First-principles data

compound, symmetry, system, lab value, functional, remark, result
CdZnSe₂, #160, under biaxial strain of -1% in the (0001) plane, -, PBEsol on HSE06 bands + SOC, -, "electron mobility averaged over all directions at 300 K 750.2 cm²/(V s); electron mobility (strain-plane average, 300 K) 735.5 cm²/(V s); cross-plane electron mobility (normal to the strained plane, 300 K) 779.7 cm²/(V s); one-third of the trace of the hole mobility tensor at 300 K 75.61 cm²/(V s); average μh in the strain plane at 300 K 97.71 cm²/(V s); component of the hole mobility tensor normal to the strained plane at 300 K 31.41 cm²/(V s)"
CaAg₅, #216, -, -, TPSS, doubtful: it includes the strain energy of another functional's geometry, E_f -0.13 eV atom⁻¹
MoNi, Pmma, +2.25% shear strain between [001] and [100], -, DFT (PBEsol), without LO-TO splitting, highest-frequency Γ mode without LO–TO splitting 262 1/cm
YScO3, P63/mmc, -, -, hybrid DFT (HSE06), -, calculated Eg^dir 4.921 eV
MgZn₃S₄, #215, -, -, DFT-LDA, -, mean atomic volume 19.4 A^3/atom
zinc-blende SiGe, -, under biaxial strain of +1.2% in the (110) plane, -, Tersoff (force field), -, energy relative to the unstrained structure 3.562 meV atom⁻¹; average in-plane stress (tensile positive) 2.193 GPa
NbMnPt2, I4/mmm, -, -, DFT (r2SCAN), not the ground state, crystal density 14.54 g cm⁻³; average nearest-neighbor distance ⟨dNN⟩ 2.787 Å; a-axis lattice constant 3.942 Å; c-axis lattice parameter 7.910 Å; mean Nb-site bond distance (CN = 12) 2.790 Å
GaN, #136, -, "GaN (P63mc): hole mobility = 10 cm²/(V s), hole mobility = 0.001 m²/(V s) (298 K, low field); GaN (wurtzite, P63mc): electron mobility = 1250 cm²/(V s) (298 K), electron mobility = 1250 cm²/(V s), electron mobility = 1200 cm²/(V s) (bulk), hole mobility = 30 cm²/(V s) (highest value)", PBEsol on HSE06 bands + SOC, -, "electron mobility averaged over all directions at 300 K 1546 cm²/(V s); μe in the basal plane at 300 K 1495 cm²/(V s); μe,∥c (300 K) 1648 cm²/(V s); one-third of the trace of the hole mobility tensor at 300 K 64.78 cm²/(V s); basal-plane hole mobility at 300 K 73.78 cm²/(V s); hole drift mobility μp (∥ c, T = 300 K) 46.78 cm²/(V s)"
Ti2RuRh, Fm-3m, -, -, hybrid DFT (HSE06), doubtful: it includes the strain energy of another functional's geometry, E_f -0.92 eV atom⁻¹
InGa4P3Sb2, R3m, -1.5% biaxial strain in the (0001) plane, -, DFT (r2SCAN), -, mean atomic volume 24.1 A^3/atom
CaYCuSe3, Cmcm, -, -, vdW-DF-cx, -, mh* (harmonic average over directions) 0.554 m0
HfW₂C₃, #164, -, -, LAK, -, E_f -0.18 eV atom⁻¹
WAs2, C2/m, +1% uniaxial strain along [010], -, PET-OMat-S (machine-learned potential), -, energy relative to the unstrained structure 0.767 meV atom⁻¹; axial stress under uniaxial loading (tensile positive) 1.354 GPa
MnFe2Si, Fm-3m, +3.6% shear strain between [110] and [001], -, v2-sregTM, -, calculated band gap 0.00 eV
AgAu5Cd2, I4/mmm, on the lattice of AgAu5In2, -, DFT (PBEsol), without LO-TO splitting, highest-frequency Γ mode without LO–TO splitting 150 1/cm
Ba₂Sr₂Bi₂O, #139, -, -, r2SCAN+rVV10, -, conduction-band effective mass 0.24 m0
In2Al3N4Sb, R3m, -, -, DFT (PBEsol), without LO-TO splitting, highest-frequency Γ mode without LO–TO splitting 745 1/cm
AuSn₂Sb, #166, -, -, DFT (PBEsol), doubtful, ab-plane unscreened plasma frequency 7.583 eV
AuAlS₂, #49, -, -, r2SCAN+D3(BJ), -, mean atomic volume 22.0 A^3/atom
LaScNi₂Ga₂, #164, -, -, DFT-LDA, -, E_f -0.63 eV atom⁻¹
Mg₃Ga, #221, -, -, HSEsol, -, mean atomic volume 20.1 A^3/atom
HfRhCuAl, F-43m, -, -, DFT (r2SCAN), -, average DOS within approximately ±0.2 eV of the Fermi level 0.551 states/eV per atom; average Fermi velocity 4.475 10⁵ m/s; intraband plasma frequency ωp (isotropic average) 4.550 eV; direction-averaged ρλ 11.35 10⁻¹⁶ Ω m²
Cu₂Bi₂O₂SSe, #99, "ε_[001] = -2.4%, uniaxial", -, r2SCAN+D3(BJ), -, mean atomic volume 16.2 A^3/atom
PbAg₂Se₂, #164, -, -, DFT (PBEsol), -, E_f -0.22 eV atom⁻¹